When Si (Fd-3m) (in biaxial tension in (100), equal strains in the plane, free along its normal) is calculated with DFT (r2SCAN), the mean in-plane true stress σ_∥ (biaxial ε = 12%) is 14.7 GPa, the mean in-plane true stress σ_∥ (biaxial ε = 14%) is 15.9 GPa, the mean in-plane true stress σ_∥ (biaxial ε = 16%) is 16.7 GPa, the mean in-plane true stress σ_∥ (biaxial ε = 18%) is 17.0 GPa, the mean in-plane true stress σ_∥ (biaxial ε = 18.5%) is 17.0 GPa and the mean in-plane true stress σ_∥ (biaxial ε = 19%) is 16.9 GPa. When GaN (P63mc) (wurtzite structure, in biaxial tension in (11-20), equal strains in the plane, free along its normal) is calculated with DFT (PBEsol) (remark: past the first instability in r2SCAN), the mean in-plane true stress σ_∥ (biaxial ε = 14%) is 33.0 GPa, the mean in-plane true stress σ_∥ (biaxial ε = 16%) is 33.4 GPa, the mean in-plane true stress σ_∥ (biaxial ε = 18%) is 32.7 GPa and the mean in-plane true stress σ_∥ (biaxial ε = 20%) is 20.1 GPa. We ran DFT (PBEsol) on CoSi2 (Fm-3m) (fluorite-type structure, in biaxial tension in (111), equal strains in the plane, free along its normal) (remark: past the first instability in r2SCAN) and found that its mean in-plane true stress σ_∥ (biaxial ε = 6%) is 18.1 GPa, its mean in-plane true stress σ_∥ (biaxial ε = 8%) is 22.0 GPa, its mean in-plane true stress σ_∥ (biaxial ε = 10%) is 25.5 GPa, its mean in-plane true stress σ_∥ (biaxial ε = 12%) is 28.4 GPa, its mean in-plane true stress σ_∥ (biaxial ε = 14%) is 30.4 GPa and its mean in-plane true stress σ_∥ (biaxial ε = 16%) is 31.4 GPa. When TiN (Fm-3m) (in biaxial tension in (111), equal strains in the plane, free along its normal) is calculated with RPBE (remark: past the first instability in r2SCAN), the mean in-plane true stress σ_∥ (biaxial ε = 10%) is 38.4 GPa, the mean in-plane true stress σ_∥ (biaxial ε = 12%) is 42.8 GPa, the mean in-plane true stress σ_∥ (biaxial ε = 14%) is 46.3 GPa, the mean in-plane true stress σ_∥ (biaxial ε = 16%) is 48.8 GPa, the mean in-plane true stress σ_∥ (biaxial ε = 18%) is 49.9 GPa and the mean in-plane true stress σ_∥ (biaxial ε = 19%) is 49.6 GPa. When NiAl (Pm-3m) (in biaxial tension in (110), equal strains in the plane, free along its normal) is calculated with DFT (PBEsol), the mean in-plane true stress σ_∥ (biaxial ε = 0.8%) is 2.67 GPa, the mean in-plane true stress σ_∥ (biaxial ε = 2%) is 6.17 GPa, the mean in-plane true stress σ_∥ (biaxial ε = 4%) is 11.1 GPa, the mean in-plane true stress σ_∥ (biaxial ε = 6%) is 14.7 GPa, the mean in-plane true stress σ_∥ (biaxial ε = 8%) is 17.3 GPa and the mean in-plane true stress σ_∥ (biaxial ε = 10%) is 18.9 GPa. When C (Fd-3m) (in biaxial tension in (111), equal strains in the plane, free along its normal) is calculated with RPBE, the mean in-plane true stress σ_∥ (biaxial ε = 24%) is 87.7 GPa. We ran RPBE on Ir (Fm-3m) (in biaxial tension in (100), equal strains in the plane, free along its normal) and found that its mean in-plane true stress σ_∥ (biaxial ε = 0.8%) is 4.65 GPa, its mean in-plane true stress σ_∥ (biaxial ε = 2%) is 11.0 GPa, its mean in-plane true stress σ_∥ (biaxial ε = 4%) is 19.7 GPa and its mean in-plane true stress σ_∥ (biaxial ε = 6%) is 26.3 GPa. When InP (F-43m) (in biaxial tension in (100), equal strains in the plane, free along its normal) is calculated with DFT (PBEsol), the mean in-plane true stress σ_∥ (biaxial ε = 12%) is 7.37 GPa, the mean in-plane true stress σ_∥ (biaxial ε = 14%) is 8.11 GPa, the mean in-plane true stress σ_∥ (biaxial ε = 16%) is 8.59 GPa, the mean in-plane true stress σ_∥ (biaxial ε = 18%) is 8.72 GPa, the mean in-plane true stress σ_∥ (biaxial ε = 19%) is 8.52 GPa and the mean in-plane true stress σ_∥ (biaxial ε = 20%) is 7.53 GPa. We ran RPBE on GaAs (F-43m) (in biaxial tension in (100), equal strains in the plane, free along its normal) and found that its mean in-plane true stress σ_∥ (biaxial ε = 0.8%) is 0.79 GPa, its mean in-plane true stress σ_∥ (biaxial ε = 2%) is 1.86 GPa, its mean in-plane true stress σ_∥ (biaxial ε = 4%) is 3.46 GPa, its mean in-plane true stress σ_∥ (biaxial ε = 6%) is 4.82 GPa, its mean in-plane true stress σ_∥ (biaxial ε = 8%) is 5.96 GPa and its mean in-plane true stress σ_∥ (biaxial ε = 10%) is 6.91 GPa. When AlN (P63mc) (wurtzite structure, in biaxial tension in (10-10), equal strains in the plane, free along its normal) is calculated with RPBE, the mean in-plane true stress σ_∥ (biaxial ε = 0.8%) is 3.03 GPa, the mean in-plane true stress σ_∥ (biaxial ε = 2%) is 7.36 GPa, the mean in-plane true stress σ_∥ (biaxial ε = 4%) is 14.0 GPa, the mean in-plane true stress σ_∥ (biaxial ε = 6%) is 19.8 GPa, the mean in-plane true stress σ_∥ (biaxial ε = 8%) is 24.7 GPa and the mean in-plane true stress σ_∥ (biaxial ε = 10%) is 28.7 GPa. We ran DFT (r2SCAN) on Rh (Fm-3m) (in biaxial tension in (110), equal strains in the plane, free along its normal) (remark: run without spin, though a magnetic state lies lower at the highest stress; past the first instability in r2SCAN) and found that its mean in-plane true stress σ_∥ (biaxial ε = 10%) is 34.4 GPa, its mean in-plane true stress σ_∥ (biaxial ε = 12%) is 36.4 GPa, its mean in-plane true stress σ_∥ (biaxial ε = 14%) is 37.2 GPa, its mean in-plane true stress σ_∥ (biaxial ε = 16%) is 36.7 GPa and its mean in-plane true stress σ_∥ (biaxial ε = 18%) is 35.2 GPa. We ran DFT (r2SCAN) on NiSi (Pnma) (MnP-type structure, axes b < a < c, in biaxial tension in (010), equal strains in the plane, free along its normal) (remark: not well converged with the k-mesh, so an early peak may not be real) and found that its mean in-plane true stress σ_∥ (biaxial ε = 0.8%) is 1.02 GPa, its mean in-plane true stress σ_∥ (biaxial ε = 2%) is 2.59 GPa, its mean in-plane true stress σ_∥ (biaxial ε = 2.5%) is 3.09 GPa, its mean in-plane true stress σ_∥ (biaxial ε = 2.8%) is 2.98 GPa, its mean in-plane true stress σ_∥ (biaxial ε = 3%) is 2.88 GPa and its mean in-plane true stress σ_∥ (biaxial ε = 3.5%) is 2.94 GPa. We ran RPBE on Si3N4 (P63/m) (β-Si3N4-type structure, in biaxial tension in (0001), equal strains in the plane, free along its normal) and found that its mean in-plane true stress σ_∥ (biaxial ε = 0.8%) is 4.15 GPa, its mean in-plane true stress σ_∥ (biaxial ε = 2%) is 10.1 GPa, its mean in-plane true stress σ_∥ (biaxial ε = 4%) is 18.9 GPa, its mean in-plane true stress σ_∥ (biaxial ε = 6%) is 26.3 GPa, its mean in-plane true stress σ_∥ (biaxial ε = 8%) is 32.2 GPa and its mean in-plane true stress σ_∥ (biaxial ε = 10%) is 36.6 GPa. When TaN (P-6m2) (WC-type structure, in biaxial tension in (0001), equal strains in the plane, free along its normal) is calculated with DFT (PBEsol) (remark: past the first instability in r2SCAN), the mean in-plane true stress σ_∥ (biaxial ε = 16%) is 66.3 GPa, the mean in-plane true stress σ_∥ (biaxial ε = 18%) is 67.9 GPa, the mean in-plane true stress σ_∥ (biaxial ε = 20%) is 68.5 GPa, the mean in-plane true stress σ_∥ (biaxial ε = 22%) is 68.4 GPa, the mean in-plane true stress σ_∥ (biaxial ε = 24%) is 67.7 GPa and the mean in-plane true stress σ_∥ (biaxial ε = 26%) is 66.5 GPa. When Ga2O3 (C2/m) (β-gallia-type structure, axes b < c < a, β = 104°, in biaxial tension in (010), equal strains in the plane, free along its normal) is calculated with RPBE, the mean in-plane true stress σ_∥ (biaxial ε = 0.8%) is 2.39 GPa, the mean in-plane true stress σ_∥ (biaxial ε = 2%) is 5.69 GPa, the mean in-plane true stress σ_∥ (biaxial ε = 4%) is 10.5 GPa and the mean in-plane true stress σ_∥ (biaxial ε = 6%) is 14.2 GPa. When Ge (Fd-3m) (in biaxial tension in (100), equal strains in the plane, free along its normal) is calculated with DFT (PBEsol), the mean in-plane true stress σ_∥ (biaxial ε = 16%) is 7.98 GPa. We ran DFT (r2SCAN) on Ru (P63/mmc) (in biaxial tension in (10-10), equal strains in the plane, free along its normal) (remark: past the first instability in r2SCAN) and found that its mean in-plane true stress σ_∥ (biaxial ε = 15%) is 42.6 GPa and its mean in-plane true stress σ_∥ (biaxial ε = 16%) is 40.4 GPa. We ran RPBE on Mo (Im-3m) (in biaxial tension in (100), equal strains in the plane, free along its normal) and found that its mean in-plane true stress σ_∥ (biaxial ε = 9%) is 26.4 GPa and its mean in-plane true stress σ_∥ (biaxial ε = 10%) is 23.6 GPa. When SiO2 (P3121) (α-quartz structure, in biaxial tension in (11-20), equal strains in the plane, free along its normal) is calculated with DFT (PBEsol), the mean in-plane true stress σ_∥ (biaxial ε = 0.8%) is 0.71 GPa, the mean in-plane true stress σ_∥ (biaxial ε = 2%) is 1.76 GPa, the mean in-plane true stress σ_∥ (biaxial ε = 3%) is 2.66 GPa, the mean in-plane true stress σ_∥ (biaxial ε = 4%) is 3.56 GPa, the mean in-plane true stress σ_∥ (biaxial ε = 4.5%) is 4.13 GPa and the mean in-plane true stress σ_∥ (biaxial ε = 5%) is 5.04 GPa. When RuAl (Pm-3m) (in biaxial tension in (100), equal strains in the plane, free along its normal) is calculated with DFT (PBEsol) (remark: past the first instability in r2SCAN), the mean in-plane true stress σ_∥ (biaxial ε = 12%) is 28.9 GPa, the mean in-plane true stress σ_∥ (biaxial ε = 14%) is 30.8 GPa, the mean in-plane true stress σ_∥ (biaxial ε = 16%) is 31.9 GPa and the mean in-plane true stress σ_∥ (biaxial ε = 18%) is 30.9 GPa. We ran DFT (PBEsol) on Cu (Fm-3m) (in biaxial tension in (110), equal strains in the plane, free along its normal) and found that its mean in-plane true stress σ_∥ (biaxial ε = 0.8%) is 2.27 GPa, its mean in-plane true stress σ_∥ (biaxial ε = 2%) is 5.50 GPa, its mean in-plane true stress σ_∥ (biaxial ε = 4%) is 10.3 GPa and its mean in-plane true stress σ_∥ (biaxial ε = 6%) is 14.5 GPa.